Computed values

| compound | symmetry | theory | result |
|---|---|---|---|
| O12Sr4TaTi3 | Im-3m | r²SCAN+U | density of states at the Fermi energy 0.15 per eV per atom |
| O4RbSbTi | P21/m | r²SCAN | main component V_zz of the EFG tensor at Rb 4.26 ×10²¹ V/m²; EFG asymmetry parameter η at the Rb site 0.76; Rb NQCC (absolute value) 13.8 MHz; highest nuclear quadrupole resonance frequency of rubidium 7.51 MHz; main component V_zz of the EFG tensor at Ti -1.18 ×10²¹ V/m²; EFG asymmetry parameter η at the Ti site 0.38 |
| Au2Cu5Pd2 | C2/m | r²SCAN | ε_1 at 633 nm -10; imaginary permittivity ε″ at 633 nm 15 |
| CuIrO5Sr | C2/c | r²SCAN | density of states at the Fermi level with spin-orbit coupling 0.28 per eV per atom |
| PbCuCmSe3 | Cmcm | r²SCAN+rVV10 | m_e*[010] 0.49 m0; a-axis electron effective mass 0.56 m0; effective electron mass in the c direction 2.3 m0 |
| AlIr2SrZr | I-4m2 | r²SCAN | ε_1 at 633 nm 8.2; imaginary permittivity ε″ at 633 nm 20 |
| Ga4Ni3Y | P4/mmm | r²SCAN | main component V_zz of the EFG tensor at Y 8.43 ×10²¹ V/m²; EFG asymmetry parameter η at the Y site 0.00; main component V_zz of the EFG tensor at Ga -1.69 ×10²¹ V/m²; EFG asymmetry parameter η at the Ga site 0.93; Ga NQCC (absolute value) 6.98 MHz; highest nuclear quadrupole resonance frequency of gallium 3.96 MHz |
| SiTe5Y5 | C2/m | r²SCAN+rVV10 | worst-axis resistivity scaling figure of merit ρ_0 × λ 55.9 ×10⁻¹⁶ Ω m² |